surface-hydroxylated (0001) α-Al₂O₃ (areal density of bridging OH = 15.3 nm⁻²), surface O atom (bonded to 2 Al, and to Al of the adsorbate; accepting an H bond from O; level with the adsorbate-free surface's top heavy atom) beside the adsorbed product of the step O-H* + AlMe2(OiPr) → O-AlMe(OiPr)* + CH4, adsorbed at an areal density of 0.73/nm²
functional: r²SCAN+rVV10
remark: the product may have lower forms
minimum bond distance r_min(O–Al): 1.80 Å
largest bond length d(O–Al): 1.90 Å
d(O–Al_ads): 1.77 Å
H···A hydrogen-bond length (accepted from O): 2.22 Å